Calculated properties

crystal	symmetry	method	volume [Å³ per atom]
CoVO<sub>4</sub>	#9	r2SCAN+U	9.3
Zn4Te3Se	P-43m	r2SCAN+rVV10	26.7
CsBa<sub>2</sub>Bi<sub>2</sub>O<sub>7</sub>	#139	PBEsol	17.2
CsAgSe	#194	r2SCAN+rVV10	31.6